Simulation summary

| compound | symmetry | theory | result |
|---|---|---|---|
| Ba<sub>3</sub>ZnAs<sub>2</sub>O | P4/mmm | MS-B86bl | energy of formation -1.26 eV/atom |
| SrMoCO<sub>2</sub> | P4/mmm | LDA | theoretical band gap 0.00 eV |